Relaxed structures from a DFT study of the reaction SH* → S* + H* (decomposition of an adsorbed fragment; the group's H moves to a surface As atom that is three or more bonds from its site, and its S atom bonds to a surface In atom that is two bonds from its site) at two bonded surface atoms (In-SH and As-H) on otherwise clean InAs(110)

They can include metastable forms and reference structures, such as a clean host or a free molecule. Learned potentials proposed many of the starting structures, and made any amorphous part.

A slab (As30H14In30S), relaxed in r2SCAN+rVV10 with the first 24 atoms held:
75
Lattice="12.9031 0 0 0 12.1652 0 0 0 25" pbc="T T F"
H 0 1.01 6
H 4.301 1.01 6
H 8.602 1.01 6
H 0 7.093 6
H 4.301 7.093 6
H 8.602 7.093 6
H 2.151 3.679 6.18
H 6.452 3.679 6.18
H 10.753 3.679 6.18
H 2.151 9.761 6.18
H 6.452 9.761 6.18
H 10.753 9.761 6.18
In 0 0 7.429
In 4.301 0 7.429
In 8.602 0 7.429
As 2.151 4.562 7.429
As 6.452 4.562 7.429
As 10.753 4.562 7.429
In 0 6.083 7.429
In 4.301 6.083 7.429
In 8.602 6.083 7.429
As 2.151 10.645 7.429
As 6.452 10.645 7.429
As 10.753 10.645 7.429
In 2.152 2.937 9.515
In 6.448 2.95 9.537
In 10.754 2.95 9.537
In 2.161 9.035 9.541
In 6.448 9.031 9.536
In 10.745 9.033 9.534
As 4.302 1.418 9.613
As 8.601 1.433 9.6
As 12.902 1.42 9.61
As 0.001 7.52 9.598
As 4.302 7.502 9.613
As 8.599 7.506 9.61
As 2.154 4.447 11.678
As 6.453 4.432 11.727
As 10.751 4.437 11.729
In 4.316 5.967 11.739
In 8.597 5.973 11.732
In 12.898 5.967 11.699
As 2.154 10.505 11.743
As 6.464 10.512 11.727
As 10.735 10.523 11.717
In 4.31 12.037 11.728
In 12.9 12.034 11.72
In 8.595 12.07 11.719
In 2.164 2.891 13.814
As 12.897 7.556 13.819
As 4.326 1.406 13.887
As 12.892 1.419 13.868
As 8.574 1.459 13.857
In 10.742 2.952 13.944
As 4.316 7.467 13.884
As 8.589 7.501 13.888
In 10.725 9.058 13.943
In 6.424 3.018 13.983
In 2.202 9.032 13.98
In 6.426 9.042 13.956
In 12.71 5.635 15.532
In 8.592 11.637 15.538
In 8.579 5.531 15.601
In 0.008 11.593 15.552
In 4.315 11.586 15.592
As 2.208 4.613 15.831
In 4.575 5.997 16.059
As 6.471 4.214 16.33
As 10.724 4.211 16.306
As 2.15 10.317 16.302
As 6.478 10.315 16.29
As 10.741 10.339 16.263
H 2.025 3.667 16.997
S 4.253 7.449 17.996
H 5.115 6.742 18.747

A slab (As30H14In30S), relaxed in r2SCAN+rVV10 with the first 24 atoms held:
75
Lattice="12.9031 0 0 0 12.1652 0 0 0 25" pbc="T T F"
H 0 1.01 6
H 4.301 1.01 6
H 8.602 1.01 6
H 0 7.093 6
H 4.301 7.093 6
H 8.602 7.093 6
H 2.151 3.679 6.18
H 6.452 3.679 6.18
H 10.753 3.679 6.18
H 2.151 9.761 6.18
H 6.452 9.761 6.18
H 10.753 9.761 6.18
In 0 0 7.429
In 4.301 0 7.429
In 8.602 0 7.429
As 2.151 4.562 7.429
As 6.452 4.562 7.429
As 10.753 4.562 7.429
In 0 6.083 7.429
In 4.301 6.083 7.429
In 8.602 6.083 7.429
As 2.151 10.645 7.429
As 6.452 10.645 7.429
As 10.753 10.645 7.429
In 2.154 2.935 9.491
In 6.452 2.95 9.533
In 2.147 9.027 9.536
In 6.464 9.019 9.53
In 10.745 9.019 9.524
As 4.309 1.419 9.605
As 8.602 1.426 9.621
As 12.894 1.432 9.595
In 10.748 2.96 9.552
As 4.302 7.505 9.625
As 8.605 7.493 9.605
As 12.901 7.5 9.621
As 2.142 4.442 11.64
As 6.454 4.476 11.703
In 8.621 5.985 11.742
As 2.138 10.536 11.71
As 6.515 10.474 11.74
As 10.697 10.488 11.719
In 4.362 11.964 11.661
In 12.835 11.993 11.656
As 10.757 4.444 11.756
In 4.288 5.977 11.769
In 12.893 5.986 11.771
In 8.606 12.118 11.79
In 2.157 2.611 13.529
As 4.406 1.343 13.791
As 12.792 1.364 13.789
In 6.424 3.03 13.91
As 0.024 7.474 13.927
As 4.257 7.517 13.91
As 8.616 7.542 13.879
In 2.119 9.078 13.942
As 8.633 1.552 13.955
In 6.424 9.035 13.999
In 10.806 9.038 13.959
In 10.818 3.117 14.072
As 2.082 4.115 15.594
In 0.007 11.621 15.552
In 4.292 11.602 15.558
In 8.609 11.646 15.556
In 8.794 5.689 15.691
As 6.285 4.789 15.979
In 0.198 5.925 16.1
In 3.721 6.088 16.064
As 2.146 10.348 16.292
As 10.751 10.345 16.271
As 6.464 10.356 16.297
As 10.896 4.385 16.441
H 2.139 3.298 16.861
H 6.444 3.781 17.102
S 1.958 7.025 17.538

A slab (As30H14In30S), relaxed in r2SCAN+rVV10 with the first 24 atoms held:
75
Lattice="12.9031 0 0 0 12.1652 0 0 0 25" pbc="T T F"
H 0 1.01 6
H 4.301 1.01 6
H 8.602 1.01 6
H 0 7.093 6
H 4.301 7.093 6
H 8.602 7.093 6
H 2.151 3.679 6.18
H 6.452 3.679 6.18
H 10.753 3.679 6.18
H 2.151 9.761 6.18
H 6.452 9.761 6.18
H 10.753 9.761 6.18
In 0 0 7.429
In 4.301 0 7.429
In 8.602 0 7.429
As 2.151 4.562 7.429
As 6.452 4.562 7.429
As 10.753 4.562 7.429
In 0 6.083 7.429
In 4.301 6.083 7.429
In 8.602 6.083 7.429
As 2.151 10.645 7.429
As 6.452 10.645 7.429
As 10.753 10.645 7.429
In 2.152 2.942 9.504
In 2.153 9.009 9.507
In 6.465 9.016 9.529
In 10.736 9.014 9.528
As 4.316 1.437 9.593
As 8.601 1.431 9.616
As 12.892 1.436 9.594
In 6.461 2.969 9.556
In 10.744 2.965 9.553
As 4.307 7.495 9.625
As 8.6 7.482 9.616
As 12.899 7.498 9.623
As 2.152 10.562 11.645
In 4.379 11.982 11.636
In 12.826 11.978 11.634
As 2.151 4.433 11.663
As 6.527 10.491 11.728
As 10.68 10.487 11.731
As 6.463 4.445 11.757
As 10.743 4.442 11.754
In 4.315 5.966 11.77
In 8.605 5.987 11.768
In 12.887 5.966 11.764
In 8.605 12.15 11.8
In 2.148 2.632 13.593
As 4.44 1.4 13.747
As 12.761 1.396 13.746
In 2.151 8.979 13.756
As 0.018 7.476 13.91
As 4.284 7.477 13.914
As 8.602 7.488 13.946
In 6.437 8.996 13.941
In 10.767 8.993 13.945
As 8.602 1.589 13.964
In 6.411 3.172 14.108
In 10.789 3.169 14.104
In 4.555 11.709 15.517
In 8.603 11.687 15.549
In 12.657 11.707 15.519
As 2.158 4.141 15.639
In 8.606 5.595 15.79
As 2.154 10.68 15.843
In 0.295 5.962 16.097
In 4.02 5.963 16.105
As 6.524 10.284 16.305
As 10.683 10.289 16.307
As 6.304 4.471 16.428
As 10.909 4.472 16.423
H 2.146 3.252 16.858
H 2.155 9.573 16.887
S 2.155 7.104 17.403

A slab (As30H14In30S), relaxed in r2SCAN+rVV10 with the first 24 atoms held:
75
Lattice="12.9031 0 0 0 12.1652 0 0 0 25" pbc="T T F"
H 0 1.01 6
H 4.301 1.01 6
H 8.602 1.01 6
H 0 7.093 6
H 4.301 7.093 6
H 8.602 7.093 6
H 2.151 3.679 6.18
H 6.452 3.679 6.18
H 10.753 3.679 6.18
H 2.151 9.761 6.18
H 6.452 9.761 6.18
H 10.753 9.761 6.18
In 0 0 7.429
In 4.301 0 7.429
In 8.602 0 7.429
As 2.151 4.562 7.429
As 6.452 4.562 7.429
As 10.753 4.562 7.429
In 0 6.083 7.429
In 4.301 6.083 7.429
In 8.602 6.083 7.429
As 2.151 10.645 7.429
As 6.452 10.645 7.429
As 10.753 10.645 7.429
In 6.448 2.948 9.527
In 2.142 2.951 9.534
In 2.145 9.025 9.536
In 6.453 9.013 9.507
In 10.753 9.027 9.53
As 0.003 1.413 9.626
As 4.292 1.428 9.599
As 8.612 1.444 9.588
In 10.767 2.96 9.551
As 4.297 7.5 9.623
As 8.606 7.499 9.614
As 12.899 7.506 9.603
As 6.461 4.445 11.691
As 10.761 4.444 11.746
As 2.14 4.474 11.697
In 12.887 5.995 11.737
As 6.46 10.544 11.654
As 10.778 10.496 11.735
In 4.255 11.999 11.668
In 8.647 12.027 11.658
In 4.311 5.973 11.764
In 8.619 5.983 11.758
As 2.114 10.476 11.759
In 12.9 12.087 11.786
As 4.257 1.444 13.758
As 8.645 1.461 13.751
In 6.491 8.96 13.769
As 12.872 1.523 13.937
In 6.448 2.941 13.865
In 2.16 3.031 13.911
As 4.344 7.446 13.946
As 12.886 7.522 13.9
In 10.683 8.991 13.941
As 8.589 7.397 13.953
In 2.191 8.984 13.987
In 10.697 3.103 14.057
In 12.897 11.641 15.55
In 4.075 11.742 15.513
In 8.837 11.765 15.509
In 12.713 5.618 15.681
As 6.46 10.683 15.832
As 2.314 4.768 15.965
In 5.034 5.935 16.041
In 8.293 5.75 16.101
As 6.482 3.798 16.259
As 2.109 10.309 16.321
As 10.785 10.297 16.293
As 10.598 4.345 16.417
H 6.494 9.544 16.856
H 2.118 3.727 17.053
S 6.688 7.255 17.369
